Calculated properties

According to B2GP-PLYP-D3(BJ)//ωB97X-D3(BJ), the gas-phase dissociation NbCl4(OSiMe3) → NbCl3(OSiMe3) + Cl (remark: not checked against measurements) has a 0 K bond dissociation energy of 3.31 eV. At the ωB97M-V//ωB97X-D3(BJ) level, the gas-phase dissociation Cu(acac)(py) → Cu(acac) + pyridine (acac: acetylacetonato, py: pyridine) (remark: not checked against measurements) shows a 0 K bond dissociation energy of 1.30 eV. According to B2GP-PLYP-D3(BJ)//ωB97X-D3(BJ), the gas-phase dissociation VO(OEt)3 → V(OEt)3 + O (remark: not checked against measurements) has a 0 K bond dissociation energy of 7.02 eV. According to CCSD(T)//ωB97X-D3(BJ), the gas-phase dissociation AlCl2(NHtBu) → AlCl(NHtBu) + Cl (remark: not checked against measurements) has a 0 K bond dissociation energy of 5.08 eV. At the CCSD(T)//ωB97X-D3(BJ) level, the gas-phase dissociation CrO2H(OiPr) → CrO2H + OiPr (remark: not checked against measurements; some of this molecule's thresholds have a large triples correction) shows a 0 K bond dissociation energy of 4.21 eV. At the r²SCAN-D4//ωB97X-D3(BJ) level, the gas-phase dissociation CoCp(CO)(OH2) → CoCp(CO) + H2O (remark: not checked against measurements; a ground state's spin is unsure) shows a 0 K bond dissociation energy of 0.30 eV. At the r²SCAN-D4//ωB97X-D3(BJ) level, the gas-phase dissociation SiF3(iPr-amd) → SiF2(iPr-amd) + F (iPr-amd: N,N'-diisopropylacetamidinato) (remark: not checked against measurements) shows a 0 K bond dissociation energy of 6.74 eV. At the r²SCAN-D4//ωB97X-D3(BJ) level, the gas-phase dissociation Cr(CO)4(SMe2) → Cr(CO)3(SMe2) + CO (remark: not checked against measurements) shows a 0 K bond dissociation energy of 1.96 eV.